ThCdAsN [P4/nmm] by a fit to the RPA's screening (on r2SCAN's bands) → inverse range of the screening 1.32 Å⁻¹
BaP2O6 [P212121] by a fit to the RPA's screening (on r2SCAN's bands) → inverse range of the screening 1.39 Å⁻¹
KTlCl4 [I41/a] by a fit to the RPA's screening (on r2SCAN's bands) → inverse range of the screening 1.23 Å⁻¹
LiAl(TeO3)2 [P3m1] by a fit to the RPA's screening (on r2SCAN's bands) → inverse range of the screening 1.36 Å⁻¹
defect chalcopyrite CdIn2Te4 by a fit to the RPA's screening (on r2SCAN's bands) → inverse range of the screening 1.13 Å⁻¹
RbNa3TiS4 [R3m] by a fit to the RPA's screening (on r2SCAN's bands) → inverse range of the screening 1.11 Å⁻¹
AgBiSCl2 [Cmcm] by a fit to the RPA's screening (on r2SCAN's bands) → inverse range of the screening 1.26 Å⁻¹
Cs2Pb2ClF5 [Imm2] by a fit to the RPA's screening (on r2SCAN's bands) → inverse range of the screening 1.23 Å⁻¹
RbCaBi [P4/nmm] by a fit to the RPA's screening (on r2SCAN's bands) → inverse range of the screening 1.05 Å⁻¹
NaAlSe2 [I4/mcm] by a fit to the RPA's screening (on r2SCAN's bands) → inverse range of the screening 1.18 Å⁻¹
K3InP2 [Ibam] by a fit to the RPA's screening (on r2SCAN's bands) → inverse range of the screening 1.10 Å⁻¹
NaAgI2 [Pmn21] by a fit to the RPA's screening (on r2SCAN's bands) → inverse range of the screening 1.10 Å⁻¹
MgB4O7 [R-3] by a fit to the RPA's screening (on r2SCAN's bands) → inverse range of the screening 1.49 Å⁻¹
RbAgS [Cmcm] by a fit to the RPA's screening (on r2SCAN's bands) → inverse range of the screening 1.22 Å⁻¹
AlSbO4 [Cmmm] by a fit to the RPA's screening (on r2SCAN's bands) → inverse range of the screening 1.49 Å⁻¹
PbBrCl3 [C2/m] by a fit to the RPA's screening (on r2SCAN's bands) → inverse range of the screening 1.19 Å⁻¹
RbCdSb [P63/mmc] by a fit to the RPA's screening (on r2SCAN's bands) → inverse range of the screening 1.07 Å⁻¹
Cs3Pb2I2Br5 [I4/mmm] by a fit to the RPA's screening (on r2SCAN's bands) → inverse range of the screening 1.08 Å⁻¹
Sr3SiO [R-3c] by a fit to the RPA's screening (on r2SCAN's bands) → inverse range of the screening 1.17 Å⁻¹